intermetallic CsRbNiBi2 (Cmcm); r2SCAN; crystal density 6.117 g/cm³; average nearest-neighbor distance ⟨dNN⟩ 3.006 angstrom; unit cell dimension a 7.832 angstrom; b-axis lattice constant 14.49 angstrom; c lattice constant 6.650 angstrom; average bond length from Cs to its 2 closest atoms 3.919 angstrom
intermetallic ZrFePd4 (F-43m); r2SCAN; crystal density 9.695 g/cm³; average nearest-neighbor distance ⟨dNN⟩ 2.732 angstrom; unit cell dimension a 7.321 angstrom; average bond length from Pd to its 6 closest atoms 2.588 angstrom
intermetallic Ru3Co4Rh (Pmm2); r2SCAN; crystal density 10.80 g/cm³; average nearest-neighbor distance ⟨dNN⟩ 2.555 angstrom; unit cell dimension a 2.652 angstrom; b-axis lattice constant 4.167 angstrom; c lattice constant 8.929 angstrom; average bond length from Rh to its 12 closest atoms 2.577 angstrom
Hf2BC3 (Imm2); r2SCAN; crystal density 11.80 g/cm³; average nearest-neighbor distance ⟨dNN⟩ 1.883 angstrom; unit cell dimension a 2.796 angstrom; b-axis lattice constant 6.728 angstrom; c lattice constant 6.040 angstrom; average bond length from B to its 3 closest atoms 1.596 angstrom
CrAsS4 (C2/m); r2SCAN+rVV10; crystal density 3.364 g/cm³; average nearest-neighbor distance ⟨dNN⟩ 2.215 angstrom; unit cell dimension a 11.29 angstrom; b-axis lattice constant 7.264 angstrom; c lattice constant 6.144 angstrom; conventional unit-cell parameter β 90.91 deg
Cs3K3H4F2 (C2); HSE06; crystal density 2.927 g/cm³; average nearest-neighbor distance ⟨dNN⟩ 2.805 angstrom; unit cell dimension a 7.322 angstrom; b-axis lattice constant 12.69 angstrom; c lattice constant 7.291 angstrom; conventional unit-cell parameter β 110.8 deg
Mg3HgSe2Te2 (Amm2); PBEsol; crystal density 4.738 g/cm³; average nearest-neighbor distance ⟨dNN⟩ 2.649 angstrom; unit cell dimension a 4.420 angstrom; b-axis lattice constant 8.809 angstrom; c lattice constant 12.36 angstrom; average bond length from Mg to its 4 closest atoms 2.681 angstrom
Mg6CrWN8 (magnesium chromium tungsten nitride) (Cm); HSE06; crystal density 4.294 g/cm³; average nearest-neighbor distance ⟨dNN⟩ 1.896 angstrom; unit cell dimension a 9.232 angstrom; b-axis lattice constant 7.058 angstrom; c lattice constant 5.862 angstrom; conventional unit-cell parameter β 91.33 deg